Computed values

crystal  symmetry  system  functional  remark  result
B2 MnNi  Pm3̄m  boron interstitial  DFT-r2SCAN  -  relaxation volume of one B interstitial 6.8 Å3; ΔM_tot of the cell on adding one B atom -4.93 μB
Ca3Cu2Sn2P4  P-3m1  -  r2SCAN+rVV10  -  K0 51 GPa
Hf₃SnO₈  P2  -  DFT-HSE06  -  calculated direct gap Eg^dir 5.65 eV; theoretical density 8.90 g/cm³; E_hull (compound itself excluded from the hull) 31 meV per atom
CoB  Pnma  (210) surface plane  DFT-r2SCAN  on (210), N next to B and Co, H to Co  activation barrier Ea for dissociative adsorption of NH₃(g) calculated with the r2SCAN functional 0.17 eV; activation barrier Ea for NH₃(ads) dissociation calculated with the r2SCAN functional 1.29 eV; transition-state energy ETS for dissociative adsorption of NH₃ (r²SCAN) 0.17 eV
PrCuO₂  R3̄m  (011̄2) surface plane  the study of adsorption in HSE06+D4 (starting from r2SCAN's structures)  -  energy change on hydrogen adsorption using the HSE06 hybrid functional with Grimme's D4 dispersion 0.96 eV
Zn4BeS5  I-4m2  (100) surface  DFT-r2SCAN  -  adsorption energy of intact H₂ (r²SCAN) -0.07 eV
Zr₃TaZn₈  R3m  -  DFT-r2SCAN  -  average volume per atom 16.0 Å³/atom
bixbyite Dy₂O₃  -  substitutional technetium impurity at the dysprosium site  the study of a defect in HSE06 (with r2SCAN's lattice and size correction)  4f levels left out  donor ionisation energy EC − ED calculated with HSE06 1.64 eV; HSE06 defect acceptor level above the VBM 4.82 eV; deepest defect level from the nearest band edge (HSE06) 1.64 eV
1T-ZrTe₂  -  -  DFT-r2SCAN  -  average volume per atom 32.6 Å³/atom
PbTi2O6  C2/m  neutral O vacancy, O-rich  DFT-r2SCAN  -  E_f 1.27 eV
CdGa₂SiN₄  I4̄2m  (101) surface plane  DFT-r2SCAN  -  surface energy 2.16 J/m²
FeCoSi2  P21  (100) surface  DFT-r2SCAN  -  r²SCAN adsorption energy of H₂O -0.65 eV; r²SCAN adsorption energy of NH₃ -1.07 eV; r²SCAN relative adsorption energy ΔΔE_ads(H₂O − NH₃) 0.422 eV
LaAlH₆  R3̄m  -  DFT-HSE06  -  calculated bandgap 3.36 eV
SmVO₃  Pnma  (121) surface plane  r2SCAN+U  -  adsorption energy of atomic hydrogen on a surface anion -0.15 eV
Ba₄PbO₆  R3̄c  -  DFT-r2SCAN  -  magnetic moment 0.00 μ_B/atom
Cd₂SnGeP₄  I4̄  -  r2SCAN+rVV10  -  contribution of {001} to the surface area of the equilibrium crystal shape (ECS) 1 %